Simulation summary

Rh5Ge7 (space group I4mm), Ge migration by the interstitial mechanism, path: the easiest that leads in all three directions by r2SCAN on a learned potential's paths -> 3D migration barrier 0.33 eV